transition-state theory on HSE06-D3(BJ)//r2SCAN+rVV10 predicts that the reaction Ru(C5H5)(CO)2* + H2 → RuH(CO)2* + CpH on amorphous SiO2 with 4.1 OH per nm², carrying the product of O-H* + RuCpEt(CO)2 → O-Ru(C5H5)(CO)2* + C2H6 (1.45 nm² cell, gas at 10 Pa) (remark: not checked against measurements; one patch of a glass that a learned potential made; the precursor's own reaction is doubtful; the slab has a lower form; with estimated vibrations) has a log10 of the surface reaction rate constant relative to the adsorbed state, k in s⁻¹, T = 250 °C of -6.4.